{"compound": "KCuH3", "space_group": "P63/mmc", "method": "rVV10", "density of states within about 0.2 eV of the Fermi level [states/eV per atom]": 0.217}
{"compound": "monoclinic GaCuY", "space_group": "No. 12", "method": "DFT (r2SCAN)", "density of states within about 0.2 eV of the Fermi level [states/eV per atom]": 0.457, "shear modulus (Hill average) [GPa]": 51.09, "Young's modulus (Hill average) [GPa]": 128.2, "Poisson's ratio (Hill average)": 0.255, "longitudinal speed of sound in a polycrystal [km/s]": 4.877, "transverse speed of sound in a polycrystal [km/s]": 2.797}
{"compound": "FeSi-type AlPt", "system": "-2.4% uniaxial strain along [001], other dimensions held", "method": "hybrid DFT (HSE06)", "density of states within about 0.2 eV of the Fermi level [states/eV per atom]": 0.144, "energy relative to the unstrained cell [meV/atom]": 8.759, "uniaxial stress, positive in tension [GPa]": -8.537}
{"compound": "hexagonal CdZr2C", "space_group": "No. 194", "method": "DFT-PBEsol", "density of states within about 0.2 eV of the Fermi level [states/eV per atom]": 0.695, "shear modulus (Hill average) [GPa]": 43.39, "Young's modulus (Hill average) [GPa]": 115.5, "elastic constant C11 [GPa]": 217.3, "elastic constant C12 [GPa]": 93.18, "elastic constant C13 [GPa]": 55.53}
{"compound": "monoclinic bismuth monophosphide (BiP)", "space_group": "No. 11", "system": "at 0.5 GPa", "method": "DFT (r2SCAN)", "density of states within about 0.2 eV of the Fermi level [states/eV per atom]": 0.348, "mean Fermi velocity [10⁵ m/s]": 9.502, "enthalpy relative to the C2/m structure [meV/atom]": 21.38}
{"compound": "orthorhombic In6Mg2SrBa", "space_group": "No. 21", "system": "-4.5% biaxial strain in the (001) plane", "method": "AM05", "density of states within about 0.2 eV of the Fermi level [states/eV per atom]": 0.355}
{"compound": "monoclinic Co7Ti2", "space_group": "No. 12", "method": "DFT-PBEsol", "remark": "doubtful: it relaxed to a cell whose proportions differ from the given one's by over 8%", "density of states within about 0.2 eV of the Fermi level [states/eV per atom]": 1.357, "spin polarisation near the Fermi level [%]": -53.30, "largest spin moment on one atom [μB]": 1.316}
{"compound": "cubic BiPu4N3", "space_group": "No. 221", "method": "DFT (r2SCAN)", "density of states within about 0.2 eV of the Fermi level [states/eV per atom]": 1.202, "spin polarisation near the Fermi level [%]": 99.22, "largest spin moment on one atom [μB]": 4.751}
{"compound": "monoclinic tantalum disilicide (TaSi2)", "space_group": "No. 12", "system": "-1% uniaxial strain along [001]", "method": "DFT (r2SCAN)", "density of states within about 0.2 eV of the Fermi level [states/eV per atom]": 0.528, "energy relative to the unstrained cell [meV/atom]": 1.164, "uniaxial stress, positive in tension [GPa]": -2.287}
{"compound": "Ta2WGe2", "space_group": "P4/mbm", "method": "DFT-PBEsol", "density of states within about 0.2 eV of the Fermi level [states/eV per atom]": 0.546}
{"compound": "tetragonal NiTa7", "space_group": "No. 139", "method": "hybrid DFT (HSE06)", "density of states within about 0.2 eV of the Fermi level [states/eV per atom]": 0.524}
{"compound": "Mn2Pd3Ge", "space_group": "P-3m1", "system": "at 6 GPa", "method": "r2SCAN+SOC", "density of states within about 0.2 eV of the Fermi level [states/eV per atom]": 0.396, "largest spin moment on one atom [μB]": 4.107, "largest orbital moment on one atom, in size [μB]": 0.017}
{"compound": "AlCo", "space_group": "Pnma", "system": "on the lattice of TiCo", "method": "BEEF-vdW", "density of states within about 0.2 eV of the Fermi level [states/eV per atom]": 1.065}
{"compound": "monoclinic PdZr4Si4", "space_group": "No. 12", "method": "OFR2", "density of states within about 0.2 eV of the Fermi level [states/eV per atom]": 0.547}
{"compound": "Co2Ag3Cu3", "space_group": "Amm2", "system": "+3% shear strain between [010] and [001]", "method": "DFT-PBEsol", "density of states within about 0.2 eV of the Fermi level [states/eV per atom]": 1.014, "spin polarisation near the Fermi level [%]": -70.75, "largest spin moment on one atom [μB]": 1.540, "energy relative to the unstrained cell [meV/atom]": 2.828, "shear stress [GPa]": 2.288}
{"compound": "orthorhombic W3SiC", "space_group": "No. 63", "method": "DFT (r2SCAN)", "density of states within about 0.2 eV of the Fermi level [states/eV per atom]": 0.636}
{"compound": "rhombohedral CuCo3Nb2", "space_group": "No. 166", "system": "+2% biaxial strain in the (10-10) plane, other dimensions held", "method": "hybrid DFT (HSE06)", "density of states within about 0.2 eV of the Fermi level [states/eV per atom]": 0.586, "energy relative to the unstrained cell [meV/atom]": 16.34, "mean in-plane stress, positive in tension [GPa]": 9.913}
{"compound": "tetragonal NiPtFeTi", "space_group": "No. 99", "system": "on the lattice of MnFePtNi", "method": "DFT (r2SCAN)", "density of states within about 0.2 eV of the Fermi level [states/eV per atom]": 0.982, "mean Fermi velocity [10⁵ m/s]": 2.887, "spin polarisation near the Fermi level [%]": -53.60, "largest spin moment on one atom [μB]": 3.055}
{"compound": "tetragonal dichromium boride", "system": "at 3 GPa", "method": "LDA (VWN)", "density of states within about 0.2 eV of the Fermi level [states/eV per atom]": 0.887}
{"compound": "trigonal Co2TiAs2", "space_group": "No. 164", "method": "mBEEF", "density of states within about 0.2 eV of the Fermi level [states/eV per atom]": 0.685}
{"compound": "rhombohedral CuLaGeI", "space_group": "No. 166", "method": "rev-vdW-DF2", "density of states within about 0.2 eV of the Fermi level [states/eV per atom]": 0.516}
{"compound": "orthorhombic Cu2NiCo3", "space_group": "No. 38", "method": "OFR2", "density of states within about 0.2 eV of the Fermi level [states/eV per atom]": 0.971, "spin polarisation near the Fermi level [%]": -68.59, "largest spin moment on one atom [μB]": 1.760}
{"compound": "ScNb2Al4", "space_group": "I4/mmm", "method": "DFT-PBEsol", "density of states within about 0.2 eV of the Fermi level [states/eV per atom]": 0.476}
{"compound": "Cr4N", "space_group": "Pm-3m", "method": "MS-PBEl", "density of states within about 0.2 eV of the Fermi level [states/eV per atom]": 1.262}